DFT results

formula	symmetry	functional	result
Sr2Zn2Ge	C2/m	DFT-r2SCAN	density of states at the Fermi level 0.37 per eV per atom
monoclinic HfO4Zn2	C2/m, No. 12	r2SCAN shifted to the HSE06 gap	E_onset (direct absorption, α = 1/μm) 4.62 eV; calculated absorption onset energy minus bandgap 0.07 eV; E_onset (direct absorption, α = 10/μm) 5.72 eV; linear absorption coefficient (direct transitions, 589 nm) 0.00 per μm; theoretical maximum power conversion efficiency of a 0.5 μm thick solar cell from direct absorption 0.0 %
triclinic Nb5Ta4Ti2	P-1, No. 2	DFT-r2SCAN	elastic tensor component C11 238 GPa; elastic tensor component C12 145 GPa; elastic tensor component C13 141 GPa; elastic tensor component C22 221 GPa; elastic tensor component C23 145 GPa; elastic tensor component C33 227 GPa
Tl2CePuSe4	P2/m	r2SCAN+rVV10	net spin moment 0.75 Bohr magnetons per atom
In7Ga2Bi2	C2/m	DFT-r2SCAN	plasma frequency 6.27 eV; root-mean-square Fermi velocity 9.59 ×10⁵ m/s; ρ0λ product 12.7 ×10⁻¹⁶ Ω m²; lowest Drude plasma frequency 5.59 eV; largest principal plasma frequency 6.86 eV; ρλ product along the best axis 11.1 ×10⁻¹⁶ Ω m²
tetragonal AuLa4Rh2	I-42d, No. 122	DFT-r2SCAN	La 5d PDOS per atom integrated over occupied states 2.1; band center ε_5d − EF of occupied La states -2.07 eV; La 4f PDOS per atom integrated over occupied states 0.2; band center ε_4f − EF of occupied La states -2.03 eV; Rh 4d PDOS per atom integrated over occupied states 8.3; band center ε_4d − EF of occupied Rh states -2.57 eV
monoclinic In3MoO7	P21, No. 4	r2SCAN+U	net spin moment 0.09 Bohr magnetons per atom
triclinic N2OZr2	P1, No. 1	r2SCAN shifted to the HSE06 gap	principal refractive index at 589 nm (axis inclined 24° to c) 2.69; index of refraction at 6° to the a-axis for a wavelength of 589 nm 2.70; refractive index at 589 nm in a direction 42° from the b axis 2.70
tetragonal Hf10RuSb5	I422, No. 97	DFT-r2SCAN	ρλ along the worst axis 59.6 ×10⁻¹⁶ Ω m²
tetragonal CaFSbZn	P4/nmm, No. 129	DFT-r2SCAN	ab-plane hole mass 0.26 m0
tetragonal C2Gd	-	DFT-r2SCAN	Gd 5d PDOS per atom integrated over occupied states 1.8; band center ε_5d − EF of occupied Gd states -4.24 eV; Gd 4f PDOS per atom integrated over occupied states 7.1; band center ε_4f − EF of occupied Gd states -5.33 eV; C 2p PDOS per atom integrated over occupied states 3.0; band center ε_2p − EF of occupied C states -4.92 eV
monoclinic InIr2Y2	C2/c, No. 15	DFT-r2SCAN	Y 4d PDOS per atom integrated over occupied states 2.0; band center ε_4d − EF of occupied Y states -2.70 eV; Ir 5d PDOS per atom integrated over occupied states 8.1; band center ε_5d − EF of occupied Ir states -2.82 eV; In 5s PDOS per atom integrated over occupied states 1.2; band center ε_5s − EF of occupied In states -6.40 eV